At the DFT-r2SCAN level, N on O's site in amorphous InGaZnO4 (at an O site originally bonded to Ga at 1.86 Å, In at 2.17 Å, Zn at 2.18 Å, Zn at 2.19 Å) (remark: a learned potential made the glass; not checked against measurements, and a related check on crystals missed; a single hole may be bound too weakly; one site in one model) shows an effective correlation energy U of -0.06 eV.

According to DFT-r2SCAN, interstitial O near the interfaces of HfO2 on an interfacial SiO2 layer on Si(110) (0.7 Å into the amorphous SiO2 from interface 3, the second interface of SiO2 with HfO2, bonded to 1 Hf + 1 O at charge 0, bonded to 3 Hf at charge -2) (remark: one site in one model; a lower state of another sort isn't counted; the defect moves or rebonds away from this site; its depth differs with its charge; the same calculation in HSE06 missed its lab check) has an effective correlation energy U (charge -1) of -0.05 eV.

According to HSE06 (relaxed in HSE06), nitrogen substituting for oxygen in amorphous gallium zinc oxide with Ga:Zn = 2:1 (at an O site originally bonded to Ga at 1.85 Å, Ga at 1.92 Å, Zn at 2.20 Å, Zn at 2.24 Å) (remark: a learned potential made the glass; not checked against measurements, and a related check on crystals missed; one site in one model; may include the glass's own relaxation) has an effective correlation energy U of 0.18 eV.

According to DD-PBE0, self-trapped holes (a peroxide at charge +2) in amorphous In-Ga oxide (In:Ga = 1:2) (on atoms within a few Å of an O site at the top of the valence band, originally bonded to Ga at 1.80 Å, In at 2.13 Å, In at 2.20 Å) (remark: a learned potential made the glass; not checked against measurements, and a related check on crystals missed; a single hole may be bound too weakly; one site in one model) has an effective correlation energy U of -0.71 eV.

According to DFT-HSE06, an O vacancy near the interface of SiO2 on Si(111) (3.8 Å into the amorphous SiO2 from interface 2, at a site bonded to 2 Si) (remark: one site in one model; this method missed its lab check) has an effective correlation energy U (charge +1) of -1.85 eV.

At the DFT-r2SCAN level, a Si vacancy near the interface of SiO2 on 4H-SiC(11-20) (6.8 Å into the 4H-SiC from interface 2, at a site bonded to 4 C) (remark: one site in one model; the defect moves or rebonds away from this site; the same calculation in HSE06 missed its lab check) shows an effective correlation energy U (charge +1) of 0.69 eV, an effective correlation energy U (charge 0) of -0.40 eV and an effective correlation energy U (charge -1) of 0.85 eV.

According to DFT-HSE06, vacant N site near the junction of Si4O5N2 with the (001) surface of Si (1.9 Å into the amorphous Si4O5N2 from interface 2, at a site bonded to 3 Si) (remark: one site in one model; the defect moves or rebonds away from this site; a lower state of another sort isn't counted; this method missed its lab check) has an effective correlation energy U (charge 0) of -0.37 eV.

At the DFT-r2SCAN level, the N_O defect in a-In-Ga-Zn-O with a cation ratio of In:Ga:Zn = 1:3:2 (at an O site originally bonded to Ga at 1.84 Å, Zn at 1.89 Å, In at 2.16 Å) (remark: a learned potential made the glass; not checked against measurements, and a related check on crystals missed; a single hole may be bound too weakly; one site in one model; may include the glass's own relaxation) shows an effective correlation energy U of 0.82 eV.

According to DFT-HSE06, the N_O defect in a-In-Ga-Zn-O with a cation ratio of In:Ga:Zn = 1:4:1 (at an O site originally bonded to Ga at 1.82 Å, Ga at 1.83 Å, Zn at 2.02 Å) (remark: a learned potential made the glass; not checked against measurements, and a related check on crystals missed; a single hole may be bound too weakly; one site in one model; includes a lasting rearrangement of the glass) has an effective correlation energy U of 0.75 eV.

At the HISS level, O_i near the a-Al2O3/a-InGa3Zn2O8 interface (0.9 Å into the amorphous InGa3Zn2O8 from interface 2, bonded to 1 Al + 1 In + 1 O at charge +2, bonded to 1 Ga + 1 In + 1 Zn at charge -2) (remark: one site in one model; not converged with the cell's size; the same calculation in HSE06 missed its lab check) shows an effective correlation energy U (charge +1) of -0.55 eV.

At the DFT-HSE06 level, N on O's site in amorphous Ga-Zn oxide (Ga:Zn = 1:1) (at an O site originally bonded to Ga at 1.80 Å, Ga at 1.83 Å, Zn at 1.95 Å) (remark: a learned potential made the glass; not checked against measurements, and a related check on crystals missed; a single hole may be bound too weakly; one site in one model) shows an effective correlation energy U of 0.59 eV.

According to HISS, nitrogen substituting for oxygen in amorphous indium zinc oxide with In:Zn = 2:1 (at an O site originally bonded to In at 2.09 Å, In at 2.09 Å, In at 2.12 Å) (remark: a learned potential made the glass; not checked against measurements, and a related check on crystals missed; a single hole may be bound too weakly; one site in one model; includes a lasting rearrangement of the glass) has an effective correlation energy U of -0.01 eV.

At the DFT-HSE06 level, a self-trapped hole center in the peroxide configuration (q = +2) in amorphous In-Ga-Zn oxide (4:2:3 cation ratio) (on atoms within a few Å of an O site at the top of the valence band, originally bonded to Zn at 1.91 Å, In at 2.11 Å, In at 2.12 Å) (remark: a learned potential made the glass; not checked against measurements, and a related check on crystals missed; a single hole may be bound too weakly; one site in one model) shows an effective correlation energy U of -0.15 eV.

At the DFT-r2SCAN level, hydrogen interstitial near the interface between monoclinic HfO2(001) and amorphous SiO2 (1.5 Å into the amorphous SiO2 from interface 1, bonded to 1 O at charge +1, bonded to 1 Si at charge -1) (remark: one site in one model; the H stays a proton, with its electrons on the stack's own atoms; the same calculation in HSE06 missed its lab check) shows an effective correlation energy U (charge 0) of -2.22 eV.

According to TASK, V_N near the SiO2/GaN interface on the polar faces of GaN (5.9 Å into the GaN from interface 2, the N face, (000-1), of GaN against SiO2, at a site bonded to 4 Ga) (remark: one site in one model; the same calculation in HSE06 missed its lab check) has an effective correlation energy U (charge +1) of 2.69 eV and an effective correlation energy U (charge 0) of 0.05 eV.

At the DFT-HSE06 level, interstitial molecular O2 in amorphous In-Ga-Zn-O with In:Ga:Zn of 1:1:2 (at a site beside a void where it rests at charge 0 as a triplet O2 molecule, with O bonded to no metal, and O bonded to Zn at 2.46 Å) (remark: a learned potential made the glass; not checked against measurements, and a related check on crystals missed; one site in one model) shows an effective correlation energy U of 0.05 eV.

According to DFT-r2SCAN, interstitial H near the interface of pseudomorphic Si0.5Ge0.5 on Si(001) (4.2 Å into the Si0.5Ge0.5 from interface 1, bonded to 2 Si at charge +1, bonded to 1 Si at charge -1) (remark: one site in one model; the same calculation in HSE06 missed its lab check) has an effective correlation energy U (charge 0) of -0.25 eV.

According to DFT-HSE06, interstitial O in amorphous In-Ga-Zn oxide (In:Ga:Zn = 2:1:3) (at a site where it rests at charge 0 as a peroxide ion, with O bonded to In at 2.16 Å, In at 2.25 Å, In at 2.29 Å, and O bonded to Zn at 2.07 Å, Zn at 2.10 Å) (remark: a learned potential made the glass; not checked against measurements, and a related check on crystals missed; a single hole may be bound too weakly; one site in one model; includes a lasting rearrangement of the glass; a lower form of another sort isn't counted) has an effective correlation energy U of -0.95 eV.

According to TASK, a Ga dangling bond (backed by three N) near the interface of Si3N4 on the polar faces of GaN (0.6 Å into the GaN from interface 1, the Ga face, (0001), of GaN against Si3N4) (remark: one site in one model; the same calculation in HSE06 failed its lab check on Si and SiC) has an effective correlation energy U (charge 0) of 0.76 eV.

According to DFT-HSE06, H_i near the a-ZrO2/a-SiO2 interface (0.8 Å into the amorphous SiO2 from interface 1, bonded to 1 O at charge +1, bonded to 1 Zr at charge -1) (remark: one site in one model; includes a wider rearrangement of the stack; the H stays a proton, with its electrons on the stack's own atoms; not converged with the cell's size; its depth differs with its charge; this method missed its lab check) has an effective correlation energy U (charge 0) of -2.00 eV.

According to HSE06 (relaxed in HSE06), interstitial O in amorphous In-Zn oxide (In:Zn = 1:3) (mean over sites) (remark: a learned potential made the glass; not checked against measurements, and a related check on crystals missed) has an effective correlation energy U of -0.81 eV.

At the DFT-HSE06 level, oxygen vacancy near the Al2O3/Al0.25Ga0.75N(0001) interface (1.7 Å into the amorphous Al2O3 from interface 2, the N face, (000-1), of Al0.25Ga0.75N against Al2O3, at a site bonded to 3 Al) (remark: one site in one model; the defect moves or rebonds away from this site; a lower structure may be missing; this method missed its lab check) shows an effective correlation energy U (charge +1) of -0.77 eV.

According to DFT-r2SCAN, V_N near the Si3N4/Al0.25Ga0.75N interface on the polar faces of Al0.25Ga0.75N (3.3 Å into the Al0.25Ga0.75N from interface 2, the N face, (000-1), of Al0.25Ga0.75N against Si3N4, at a site bonded to 1 Al + 3 Ga) (remark: one site in one model; the same calculation in HSE06 missed its lab check) has an effective correlation energy U (charge +1) of 2.31 eV, an effective correlation energy U (charge 0) of -0.50 eV and an effective correlation energy U (charge -1) of 1.52 eV.

According to DFT-HSE06, nitrogen substituting for oxygen in amorphous gallium zinc oxide with Ga:Zn = 1:2 (at an O site originally bonded to Zn at 1.90 Å, Zn at 1.92 Å, Zn at 1.95 Å, Zn at 2.04 Å) (remark: a learned potential made the glass; not checked against measurements, and a related check on crystals missed; a single hole may be bound too weakly; one site in one model) has an effective correlation energy U of 0.37 eV.